Relaxed structures from a DFT study of Cd on B's site at the As core of the 90° Shockley partial in BAs (F-43m)

They can include metastable forms and reference structures, such as a clean host or a free molecule. Learned potentials proposed many of the starting structures, and made any amorphous part.

The defect in the dipole's cell (As288B287Cd, charge -1), relaxed in r2SCAN:
576
Lattice="16.5858 -16.6472 0.0114 18.557 16.6472 -0.0169 0 0 13.5337" pbc="T T T"
As 17.349 -14.206 0.018
B 19.256 -13.496 0.021
As 13.293 -11.441 0.016
As 19.16 -11.425 0.015
B 15.245 -10.737 0.016
B 21.075 -10.704 0.01
As 15.21 -8.651 0.013
As 21.043 -8.652 0.008
B 17.166 -7.965 0.011
As 17.179 -5.889 0.011
As 22.985 -5.92 0.003
B 24.931 -5.263 0.02
B 7.256 -5.161 0.007
B 13.266 -5.167 0.006
B 19.14 -5.205 0.008
As 24.96 -3.213 0.031
As 7.19 -3.072 0.001
As 13.34 -3.083 0.007
As 19.215 -3.132 0.007
B 21.183 -2.456 -0.001
B 3.219 -2.429 0.022
B 15.353 -2.412 0.008
As 15.567 -0.339 0.022
B 0.998 0.352 0.029
B 17.549 0.351 0.003
As 17.78 2.423 0.008
As 6.499 2.49 0.005
As 12.062 2.555 0.024
B 25.715 2.996 0.014
B 19.765 3.116 0.004
B 13.997 3.179 0.009
As 25.842 5.134 0.022
As 14.074 5.228 0.009
As 19.882 5.191 0.006
B 16.017 5.903 0.006
B 21.865 5.874 0.008
As 10.252 7.977 -0.006
As 16.052 7.962 0.006
As 21.904 7.96 0.005
B 12.191 8.638 0.015
B 17.994 8.656 0.002
B 23.873 8.657 0.009
As 12.184 10.676 0.033
As 17.98 10.726 0
As 23.859 10.754 0.002
B 14.106 11.374 -0.003
B 19.917 11.43 0
As 19.843 13.506 -0.001
B 15.959 14.158 -0.012
B 26.905 -2.581 0.111
As 2.997 -0.339 0.063
B 6.747 0.396 0.076
B 11.603 0.573 0.297
As 27.212 -0.585 0.425
B 9.952 0.567 0.991
As 29.512 -0.528 1.542
As 9.329 2.542 1.525
B 10.281 -5.118 1.648
As 10.303 -3.002 1.589
B 7.367 5.968 1.642
As 14.43 -14.223 1.707
B 16.352 -13.508 1.712
As 16.242 -11.433 1.707
As 22.045 -11.397 1.692
B 12.277 -10.713 1.706
B 18.177 -10.734 1.706
As 18.138 -8.663 1.702
As 12.268 -8.629 1.698
As 23.934 -8.65 1.678
B 20.077 -7.968 1.7
B 25.876 -8.003 1.695
B 8.287 -7.947 1.709
B 14.231 -7.937 1.705
As 25.875 -5.975 1.706
As 14.241 -5.856 1.706
As 20.088 -5.908 1.7
As 8.287 -5.827 1.696
B 16.219 -5.184 1.705
B 22.032 -5.234 1.696
As 22.087 -3.176 1.697
As 4.247 -3.102 1.717
As 16.294 -3.108 1.708
B 29.706 -2.566 1.697
B 24.025 -2.526 1.712
B 6.201 -2.361 1.728
B 18.28 -2.426 1.7
B 12.385 -2.35 1.682
As 24.163 -0.467 1.68
As 18.47 -0.354 1.692
B 20.468 0.338 1.669
B 33.241 0.334 1.68
B 14.69 0.366 1.725
As 14.893 2.441 1.703
As 20.721 2.409 1.691
As 3.653 2.455 1.706
Cd 28.725 2.895 1.68
B 16.853 3.125 1.702
B 22.749 3.073 1.694
B 5.527 3.195 1.687
B 11.178 3.308 1.684
As 16.96 5.197 1.698
As 22.848 5.166 1.697
As 11.204 5.31 1.693
As 28.828 5.372 1.694
B 24.85 5.838 1.717
B 13.141 5.936 1.698
B 18.922 5.889 1.697
As 13.159 7.972 1.705
As 18.965 7.965 1.696
As 24.875 7.959 1.702
B 15.09 8.656 1.698
B 20.923 8.661 1.696
As 15.075 10.71 1.697
As 20.912 10.744 1.694
B 16.999 11.411 1.693
B 22.865 11.458 1.695
As 16.93 13.473 1.687
B 18.837 14.195 1.689
As 18.627 16.287 1.695
B 27.806 -5.317 1.756
As 27.804 -3.288 1.8
As 12.726 -0.281 1.767
B 3.972 0.376 1.767
As 26.385 2.194 1.785
As 6.038 -0.264 1.866
B 26.066 0.199 1.925
As 9.846 -0.234 3.027
B 8.354 3.279 3.247
B 9.405 -2.294 3.29
As 8.334 5.3 3.312
As 17.353 -14.205 3.406
B 19.257 -13.492 3.405
As 13.291 -11.445 3.394
As 19.159 -11.426 3.397
B 15.244 -10.74 3.398
B 21.077 -10.721 3.391
As 15.21 -8.656 3.395
As 21.039 -8.667 3.389
As 9.263 -8.635 3.426
B 17.166 -7.968 3.395
B 22.97 -7.985 3.377
B 11.253 -7.938 3.389
As 17.18 -5.893 3.394
As 22.969 -5.947 3.386
As 11.258 -5.824 3.371
B 24.91 -5.323 3.391
B 13.255 -5.152 3.398
B 19.139 -5.206 3.392
B 7.307 -5.1 3.399
As 24.918 -3.307 3.397
As 30.645 -3.207 3.407
As 13.308 -3.058 3.408
As 19.213 -3.135 3.391
As 7.297 -2.967 3.392
B 21.173 -2.454 3.388
B 3.202 -2.433 3.4
B 15.337 -2.405 3.405
As 21.326 -0.378 3.378
As 32.313 -0.407 3.354
As 2.979 -0.341 3.414
As 15.547 -0.333 3.441
B 23.272 0.291 3.353
B 30.315 0.278 3.381
B 1.005 0.354 3.39
B 11.787 0.398 3.442
B 17.555 0.352 3.41
As 17.785 2.424 3.394
As 12.024 2.483 3.371
As 6.476 2.559 3.393
B 13.972 3.143 3.391
B 19.772 3.114 3.389
B 32.015 3.117 3.42
As 25.836 5.127 3.427
As 14.061 5.208 3.389
As 19.886 5.193 3.388
B 16.009 5.89 3.389
B 21.871 5.877 3.389
B 27.833 5.917 3.41
B 10.252 5.97 3.376
As 10.253 7.994 3.388
As 16.047 7.953 3.387
As 21.912 7.97 3.386
B 12.195 8.639 3.401
B 17.99 8.651 3.388
B 23.888 8.675 3.391
As 12.19 10.67 3.421
As 17.976 10.721 3.385
As 23.887 10.787 3.384
B 14.104 11.385 3.395
B 19.911 11.425 3.384
As 19.834 13.5 3.38
B 15.955 14.166 3.38
B 26.818 -2.601 3.508
As 23.637 2.364 3.451
B 25.691 2.993 3.504
As 30.156 2.305 3.585
B 6.929 0.565 3.693
As 26.49 -0.605 3.808
B 8.572 0.56 4.401
As 24.213 -0.573 4.932
As 9.192 2.524 4.925
As 10.291 -3 5.041
B 7.374 5.955 5.029
As 14.468 -14.21 5.109
B 16.38 -13.505 5.116
As 16.247 -11.431 5.093
As 22.043 -11.389 5.09
B 12.29 -10.747 5.087
B 18.18 -10.733 5.091
As 12.255 -8.651 5.078
As 18.138 -8.664 5.087
As 23.937 -8.654 5.065
B 14.224 -7.958 5.085
B 20.077 -7.973 5.083
B 25.873 -7.989 5.088
B 8.28 -7.93 5.105
As 25.871 -5.961 5.097
As 14.238 -5.871 5.083
As 20.085 -5.914 5.083
As 8.284 -5.823 5.095
B 27.806 -5.311 5.124
B 16.218 -5.193 5.085
B 22.028 -5.245 5.078
B 10.274 -5.116 5.068
As 22.074 -3.197 5.079
As 4.227 -3.121 5.085
As 16.299 -3.118 5.087
B 24.013 -2.586 5.076
B 29.658 -2.525 5.095
B 6.16 -2.364 5.082
B 18.284 -2.428 5.085
B 12.336 -2.343 5.121
As 18.479 -0.354 5.095
As 29.485 -0.441 5.065
B 20.453 0.342 5.078
B 33.249 0.346 5.052
B 3.852 0.372 5.119
B 14.572 0.373 5.146
As 14.877 2.44 5.092
As 20.694 2.416 5.097
As 3.65 2.461 5.088
B 16.848 3.121 5.084
B 22.692 3.095 5.107
B 28.996 3.072 5.142
B 5.531 3.215 5.09
B 11.128 3.179 5.058
As 11.176 5.237 5.063
As 16.958 5.195 5.082
As 22.836 5.179 5.089
As 28.888 5.174 5.074
B 13.12 5.901 5.081
B 18.922 5.885 5.081
B 24.842 5.855 5.098
As 13.147 7.95 5.088
As 18.963 7.961 5.079
As 24.87 7.969 5.088
B 15.085 8.637 5.079
B 20.922 8.655 5.079
As 15.076 10.692 5.077
As 20.907 10.737 5.075
B 16.997 11.411 5.077
B 22.858 11.444 5.075
As 16.932 13.481 5.073
B 18.844 14.197 5.074
As 18.648 16.289 5.065
As 27.793 -3.283 5.16
As 5.803 -0.283 5.172
As 12.493 -0.256 5.242
As 26.99 2.342 5.15
B 27.529 0.3 5.311
As 8.678 -0.263 6.404
B 9.136 -2.323 6.665
As 21.419 -0.382 6.731
As 32.362 -0.375 6.746
B 23.471 0.301 6.702
B 30.413 0.301 6.72
As 23.739 2.37 6.745
B 8.353 3.259 6.659
As 8.326 5.284 6.716
As 17.366 -14.203 6.799
B 19.268 -13.494 6.796
As 13.295 -11.444 6.782
As 19.165 -11.423 6.783
B 15.248 -10.739 6.784
B 21.079 -10.702 6.778
As 9.281 -8.673 6.782
As 15.207 -8.656 6.78
As 21.045 -8.65 6.775
B 11.257 -7.961 6.768
B 17.165 -7.966 6.779
B 22.98 -7.965 6.76
As 11.271 -5.853 6.75
As 17.179 -5.891 6.779
As 22.987 -5.918 6.771
B 24.933 -5.262 6.787
B 7.254 -5.156 6.782
B 13.263 -5.174 6.775
B 19.142 -5.204 6.776
As 24.962 -3.212 6.798
As 30.645 -3.234 6.765
As 7.189 -3.069 6.772
As 13.338 -3.087 6.776
As 19.219 -3.131 6.777
B 21.19 -2.452 6.769
B 3.22 -2.429 6.791
B 15.351 -2.415 6.777
As 3.001 -0.338 6.833
As 15.565 -0.341 6.791
B 17.546 0.35 6.774
B 1.004 0.354 6.801
B 6.748 0.397 6.842
As 17.774 2.423 6.781
As 29.998 2.377 6.814
As 6.502 2.49 6.771
As 12.06 2.555 6.79
B 25.826 3.008 6.795
B 19.756 3.116 6.782
B 31.956 3.124 6.777
B 13.994 3.179 6.776
As 25.851 5.13 6.779
As 14.073 5.228 6.776
As 19.881 5.192 6.776
B 27.847 5.845 6.765
B 10.251 5.948 6.752
B 16.016 5.903 6.772
B 21.866 5.876 6.779
As 10.252 7.977 6.76
As 16.052 7.962 6.772
As 21.903 7.961 6.775
B 12.191 8.637 6.782
B 17.993 8.657 6.77
B 23.873 8.655 6.779
As 12.183 10.675 6.799
As 17.979 10.727 6.769
As 23.859 10.754 6.771
B 14.107 11.368 6.764
B 19.916 11.431 6.768
As 19.843 13.507 6.768
B 15.944 14.177 6.758
B 26.905 -2.585 6.876
B 11.602 0.573 7.064
As 27.214 -0.589 7.175
B 9.951 0.568 7.758
As 29.494 -0.562 8.31
As 9.329 2.542 8.292
As 23.935 -8.649 8.445
B 10.281 -5.121 8.415
As 10.303 -3.003 8.356
B 12.383 -2.352 8.449
As 24.233 -0.41 8.45
B 20.473 0.338 8.435
B 33.239 0.345 8.449
B 7.369 5.969 8.409
As 14.426 -14.214 8.475
B 16.356 -13.502 8.479
As 16.248 -11.429 8.474
As 22.049 -11.396 8.459
B 12.263 -10.785 8.473
B 18.182 -10.731 8.472
As 12.238 -8.672 8.465
As 18.142 -8.66 8.469
B 8.292 -7.961 8.476
B 14.214 -7.969 8.472
B 20.082 -7.963 8.467
B 25.877 -8.004 8.463
As 25.874 -5.976 8.473
As 14.229 -5.875 8.473
As 20.095 -5.899 8.467
As 8.29 -5.832 8.463
B 27.804 -5.321 8.523
B 16.211 -5.195 8.472
B 22.044 -5.22 8.464
As 22.109 -3.154 8.465
As 4.248 -3.102 8.483
As 16.29 -3.115 8.475
B 29.703 -2.588 8.463
B 24.061 -2.494 8.481
B 6.201 -2.356 8.495
B 18.279 -2.429 8.467
As 18.472 -0.355 8.459
As 12.724 -0.282 8.534
B 3.978 0.377 8.534
B 14.687 0.366 8.492
As 26.738 2.312 8.544
As 14.888 2.442 8.47
As 20.73 2.408 8.458
As 3.668 2.457 8.473
B 28.885 2.982 8.469
B 16.845 3.126 8.469
B 22.771 3.072 8.46
B 5.537 3.197 8.454
B 11.178 3.308 8.451
As 28.831 5.12 8.461
As 16.958 5.197 8.465
As 22.856 5.164 8.464
As 11.204 5.31 8.459
B 24.862 5.829 8.484
B 13.141 5.936 8.465
B 18.92 5.891 8.464
As 13.159 7.971 8.472
As 18.963 7.965 8.463
As 24.878 7.953 8.469
B 15.091 8.653 8.464
B 20.921 8.662 8.463
As 15.076 10.705 8.464
As 20.911 10.745 8.461
B 16.996 11.416 8.459
B 22.864 11.458 8.462
As 16.922 13.484 8.452
B 18.834 14.198 8.456
As 18.626 16.29 8.462
As 27.798 -3.294 8.567
As 6.04 -0.261 8.633
B 26.191 0.281 8.705
As 9.845 -0.234 9.793
B 8.357 3.279 10.016
B 22.972 -7.982 10.143
As 11.257 -5.831 10.135
B 9.404 -2.293 10.055
As 21.341 -0.373 10.137
As 32.286 -0.384 10.109
B 23.294 0.301 10.111
B 30.234 0.305 10.077
As 29.967 2.386 10.113
As 12.023 2.483 10.139
B 19.766 3.114 10.146
B 31.945 3.112 10.142
As 8.334 5.3 10.08
B 10.252 5.97 10.144
As 17.975 10.722 10.149
As 23.887 10.787 10.149
B 19.91 11.425 10.15
As 19.834 13.5 10.145
B 15.942 14.177 10.143
As 17.37 -14.203 10.159
B 19.27 -13.489 10.165
As 13.29 -11.451 10.163
As 19.163 -11.424 10.163
B 15.246 -10.745 10.163
B 21.08 -10.719 10.157
As 9.279 -8.677 10.166
As 15.207 -8.662 10.162
As 21.042 -8.664 10.156
B 11.252 -7.951 10.153
B 17.165 -7.97 10.16
As 17.18 -5.894 10.16
As 22.973 -5.943 10.153
B 24.914 -5.318 10.158
B 13.252 -5.158 10.164
B 19.141 -5.205 10.158
B 7.306 -5.095 10.159
As 24.926 -3.3 10.165
As 30.644 -3.219 10.171
As 13.306 -3.062 10.173
As 19.218 -3.133 10.156
As 7.296 -2.964 10.155
B 3.202 -2.433 10.165
B 15.335 -2.407 10.17
B 21.181 -2.449 10.152
As 2.983 -0.341 10.178
As 15.545 -0.334 10.205
B 1.012 0.355 10.153
B 11.786 0.398 10.208
B 17.552 0.351 10.174
As 17.781 2.424 10.155
As 23.702 2.361 10.182
As 6.48 2.56 10.161
B 13.969 3.144 10.159
As 25.846 5.125 10.205
As 14.06 5.208 10.156
As 19.886 5.193 10.151
B 27.847 5.837 10.169
B 16.008 5.89 10.156
B 21.873 5.878 10.152
As 10.253 7.993 10.155
As 16.047 7.953 10.155
As 21.912 7.971 10.15
B 12.195 8.637 10.168
B 17.989 8.652 10.153
B 23.888 8.673 10.155
As 12.189 10.668 10.189
B 14.105 11.376 10.16
B 26.822 -2.595 10.277
B 25.818 3.003 10.252
B 6.93 0.565 10.461
As 26.511 -0.591 10.585
B 8.572 0.56 11.169
As 24.216 -0.567 11.697
As 9.192 2.524 11.694
As 14.469 -14.212 11.833
B 16.38 -13.505 11.838
As 12.255 -8.651 11.845
As 23.937 -8.654 11.832
B 20.077 -7.972 11.848
B 8.28 -7.93 11.842
As 14.238 -5.871 11.849
As 20.086 -5.913 11.849
As 8.284 -5.823 11.842
B 22.029 -5.244 11.844
B 10.274 -5.116 11.83
As 22.076 -3.195 11.845
As 4.227 -3.121 11.85
As 10.291 -3 11.805
B 24.017 -2.581 11.841
B 29.657 -2.53 11.844
B 6.16 -2.365 11.847
B 18.284 -2.428 11.848
As 29.48 -0.449 11.803
B 20.454 0.343 11.833
B 33.248 0.342 11.807
As 20.698 2.416 11.838
B 16.849 3.121 11.848
B 22.698 3.093 11.832
B 29.001 3.071 11.815
B 11.128 3.179 11.826
As 11.176 5.237 11.83
As 16.958 5.195 11.847
As 22.837 5.179 11.848
B 13.119 5.901 11.848
B 18.922 5.885 11.845
B 7.374 5.955 11.797
As 18.964 7.96 11.844
B 15.085 8.637 11.846
B 20.922 8.654 11.844
As 15.076 10.691 11.845
As 20.907 10.737 11.84
B 16.997 11.409 11.838
B 22.858 11.444 11.84
As 16.933 13.478 11.832
B 18.845 14.196 11.836
As 18.649 16.288 11.82
As 16.247 -11.431 11.855
As 22.043 -11.389 11.857
B 12.291 -10.747 11.854
B 18.18 -10.733 11.855
As 18.139 -8.664 11.853
B 14.224 -7.958 11.851
B 25.873 -7.989 11.854
As 25.871 -5.961 11.864
B 27.805 -5.311 11.892
B 16.218 -5.193 11.851
As 27.792 -3.283 11.929
As 16.299 -3.117 11.852
B 12.336 -2.343 11.886
As 18.48 -0.354 11.855
As 5.803 -0.284 11.938
B 3.853 0.372 11.885
B 14.572 0.373 11.911
As 26.994 2.345 11.948
As 14.877 2.44 11.857
As 3.65 2.461 11.853
B 5.531 3.215 11.857
As 28.89 5.174 11.859
B 24.843 5.855 11.871
As 13.147 7.95 11.856
As 24.87 7.969 11.851
As 12.493 -0.256 12.007
B 27.532 0.301 12.102
As 8.678 -0.263 13.172
As 30.186 2.282 13.344
B 9.136 -2.324 13.431
B 30.468 0.244 13.418
B 8.351 3.259 13.427
As 9.265 -8.63 13.521
B 22.978 -7.966 13.526
B 11.259 -7.948 13.531
As 11.273 -5.845 13.514
As 30.646 -3.225 13.53
As 21.404 -0.385 13.491
As 32.39 -0.411 13.501
B 23.445 0.294 13.464
As 23.681 2.371 13.482
B 32.026 3.123 13.494
As 8.325 5.284 13.483
B 10.251 5.948 13.519
B 27.832 5.927 13.522
